According to r²SCAN, the (100) tetragonal cadmium tin selenide CdSn₄Se₅ surface (I4/mmm, No. 139) (thickness t = 8.4 Å) has a mean nearest-neighbour distance of 2.745 Å, a geometric slab thickness excluding atomic radii of 8.626 Å and a shortest nearest-neighbor distance of 2.618 Å.
According to GGA-PBEsol, a (100)-oriented slab of Fe₂Pt₂Ni₅ intermetallic (~12 Å thick, indexed on the ordered crystal's axes) has a density of states within about 0.2 eV of the Fermi energy of 1.141 states/eV per atom, a spin polarisation in the vicinity of the Fermi level of -68.80 % and a maximum atom-resolved spin moment of 2.802 μ_B.
According to r²SCAN, Ta6OsRu (C2/m) has a mean Os–neighbor distance (8 nearest neighbors) of 2.784 Å.
At the BLYP level, a neutral indium-on-tin antisite (In(Sn)) in trigonal Ag₃In₄Sn intermetallic (P3m1, No. 156) (vs. pure elements, 32 atoms/cell) (remark: doubtful: it includes the strain energy of another functional's geometry) shows an energy of formation of -0.3 eV.
According to r²SCAN, zinc at the indium position (Zn(In)) in cubic MgCu₄In intermetallic (F-43m, No. 216) (substitution level 1/4) has a ΔE_sub of 0.4 eV.
At the r²SCAN level, tetragonal magnesium tin phosphide MgSnP (P4/nmm, No. 129) shows an E_f of -0.4 eV/atom.
At the MACE-MPA-0 (machine-learned potential) level, a neutral Ir-on-Pt antisite in IrPt3 (Pm-3m) (32-atom cell, Ir-rich) shows an energy of formation of 0.1 eV.
At the PET-OMat-S (machine-learned potential) level, the (100) surface of MoCr4 (I4/m) (6.5 Å film) shows an E_surf of 3.1 J/m^2.
At the r²SCAN level, phosphorus at the oxygen position (P(O)) (2-fold site) in orthorhombic sodium cadmium vanadium oxide NaCdVO₄ (Cmcm, No. 63) (substitution level 1/16) shows a computed HOMO-LUMO energy gap ΔEHL of 0.695 eV.
At the r²SCAN level, tellurium at the bromine position (Te(Br)) in monoclinic Pb₂As₃O₆Br (P2₁/m, No. 11) (substitution level 1/4) shows a total magnetic moment per cell of 1 μ_B and a maximum atom-resolved spin moment of 0.659 μ_B.
At the r2SCAN+rVV10 level, a neutral nitrogen vacancy (V(N)) in rhombohedral zirconium nitride Zr₃N (R-3c, No. 167) (calculated in a cell of 32 atoms) shows a density of states within about 0.4 eV of the Fermi energy of 0.748 states/eV per atom.
At the vdW-DF-cx level, gallium at the gold position (Ga(Au)) in orthorhombic Ba₂AuZn₃ intermetallic (Fmmm, No. 69) (substitution level 1/4) shows a density of states within about 0.4 eV of the Fermi energy of 0.637 states/eV per atom.